Nb2WMoO8 (C2/m), +2.4% biaxial strain in the (100) plane, other dimensions held / GGA-PBE / mean distance to the nearest neighbour 2.041 Å / shortest distance from Mo to its first shell of neighbours 2.052 Å / longest distance from Mo to its first shell of neighbours 2.112 Å
NaPBr4 (Cmcm), on the lattice of NaBBr4 / PBE+D3(BJ) / mean distance to the nearest neighbour 2.495 Å / mean distance from the P site to its 4 nearest neighbours 2.414 Å
MnTiO₂Br₂ (Pmm2, no. 25), lattice fixed to that of MnZrO₂Br₂ / rev-vdW-DF2 / mean distance to the nearest neighbour 2.229 Å / mean distance from the Ti site to its 4 nearest neighbours 2.018 Å
PtSe2, sheet, -2.4% uniaxial strain in its plane, at right angles to a shortest lattice vector / GGA-PBEsol / mean distance to the nearest neighbour 2.485 Å / height between the outermost atoms 2.630 Å / shortest distance from Pt to its first shell of neighbours 2.485 Å / longest distance from Pt to its first shell of neighbours 2.498 Å / transverse strain in the plane 0.689 %
Ti₄CrN₃ (P6₃/mmc, no. 194), lattice fixed to that of Ti₄AlN₃ / GGA-PBEsol / mean distance to the nearest neighbour 2.173 Å / mean distance from the Cr site to its 12 nearest neighbours 2.868 Å
BiAlO₃ (P6₃/mmc, no. 194), lattice fixed to that of InAlO₃ / GGA-PBEsol / mean distance to the nearest neighbour 1.876 Å / mean distance from the Bi site to its 6 nearest neighbours 2.241 Å
LiNb₂AgO₆ (R32, no. 155), lattice fixed to that of LiOs₂AgO₆ / GGA-PBEsol / mean distance to the nearest neighbour 1.984 Å / mean distance from the Nb site to its 6 nearest neighbours 1.959 Å
Zr₃CN₂ (Immm, no. 71), [001]–[010] shear strain: +3.6% / r²SCAN / mean distance to the nearest neighbour 2.304 Å / shortest distance from N to its first shell of neighbours 2.306 Å / longest distance from N to its first shell of neighbours 2.345 Å
In₄AlP₄As (Imm2, no. 44), lattice fixed to that of Ga₄AlP₄As / GGA-PBEsol / mean distance to the nearest neighbour 2.356 Å / mean distance from the In site to its 4 nearest neighbours 2.401 Å
praseodymium cuprate (I4/mmm, no. 139), [100]–[001] shear strain: +1.2% / GGA-PBEsol / mean distance to the nearest neighbour 2.156 Å / shortest distance from O to its first shell of neighbours 1.955 Å / longest distance from O to its first shell of neighbours 2.314 Å
InAlP2 (R3m), on the lattice of GaAlP2 / GGA-PBEsol / mean distance to the nearest neighbour 2.319 Å / mean distance from the In site to its 4 nearest neighbours 2.422 Å
HfZrB₂ (P4/mmm, no. 123), lattice fixed to that of HfZrC₂ / GGA-PBE / mean distance to the nearest neighbour 2.339 Å / mean distance from the B site to its 6 nearest neighbours 2.340 Å
K₂PdC₂ (P3̄m1, no. 164), lattice fixed to that of Rb₂PdC₂ / GGA-PBEsol / mean distance to the nearest neighbour 2.156 Å / mean distance from the K site to its 12 nearest neighbours 3.492 Å
BaIn2Te4, sheet / r²SCAN / mean distance to the nearest neighbour 3.077 Å / height between the outermost atoms 11.24 Å / lattice constant a 4.439 Å / mean distance from the In site to its 6 nearest neighbours 3.065 Å
TaNbC₂ (R3̄m, no. 166), lattice fixed to that of TaMoC₂ / GGA-PBEsol / mean distance to the nearest neighbour 2.191 Å / mean distance from the Nb site to its 6 nearest neighbours 2.202 Å
Ba2SrCaTi4O12 (I4/mmm), -3% biaxial strain in the (110) plane, other dimensions held / GGA-PBEsol / mean distance to the nearest neighbour 2.065 Å / shortest distance from Ca to its first shell of neighbours 2.605 Å / longest distance from Ca to its first shell of neighbours 2.936 Å
ZnGeO3 (C2/m), on the lattice of ZnSnO3 / GGA-PBEsol / mean distance to the nearest neighbour 1.981 Å / mean distance from the Ge site to its 6 nearest neighbours 2.042 Å
Nb₂CN (P3̄m1, no. 164), under biaxial strain of +2% in the (0001) plane, other dimensions fixed / GGA-PBEsol / mean distance to the nearest neighbour 2.226 Å / shortest distance from N to its first shell of neighbours 2.250 Å / longest distance from N to its first shell of neighbours 2.250 Å
HfZrO4 (Pmmn), +1.6% uniaxial strain along [001], other dimensions held / GGA-PBE / mean distance to the nearest neighbour 2.067 Å / shortest distance from Zr to its first shell of neighbours 2.071 Å / longest distance from Zr to its first shell of neighbours 2.072 Å
strontium magnesium tetrafluoride (Cmc2₁, no. 36), under biaxial strain of +2% in the (001) plane, other dimensions fixed / GGA-PBE / mean distance to the nearest neighbour 2.094 Å / shortest distance from Sr to its first shell of neighbours 2.510 Å / longest distance from Sr to its first shell of neighbours 3.005 Å
Pb₂In (I4/mmm, no. 139), lattice fixed to that of Hg₂In / GGA-PBEsol / mean distance to the nearest neighbour 3.121 Å / mean distance from the Pb site to its 14 nearest neighbours 3.374 Å
LaRh2B2C (I4/mmm), on the lattice of LaNi2B2C / GGA-PBE / mean distance to the nearest neighbour 1.892 Å / mean distance from the Rh site to its 4 nearest neighbours 2.140 Å
lead(II) selenite, two-dimensional crystal / GGA-PBEsol / mean distance to the nearest neighbour 1.877 Å / height between the outermost atoms 4.584 Å / lattice constant a 3.772 Å / lattice constant b 7.477 Å / mean distance from the Pb site to its 4 nearest neighbours 2.519 Å
KSr₂AsBr₂ (P6̄m2, no. 187), lattice fixed to that of KSr₂AsI₂ / GGA-PBEsol / mean distance to the nearest neighbour 3.283 Å / mean distance from the Br site to its 6 nearest neighbours 3.469 Å